Co3Ga (space group No. 221) | PBEsol+SOC | density of states within about 0.2 eV of the Fermi level: 1.606 states/eV per atom | largest spin moment on one atom: 1.332 μB | largest orbital moment on one atom, in size: 0.098 μB